[PW91] SbAs2P (space group Pm): density of states within about 0.4 eV of the Fermi level = 0.201 states/eV per atom, energy of mixing from AsP and SbAs in the R3m structure = 53.98 meV/atom
[PBEsol] ordered Ge₂.₅Si₀.₅N₄ (space group F4̄3m, no. 216), carbon atom occupying a nitrogen lattice site (C_N) (next to 4 Ge), 1 in 16: lattice constant a = 8.196 Å, mean distance from the doped site to its 4 nearest neighbours = 1.977 Å, change in volume per atom = 1.018 %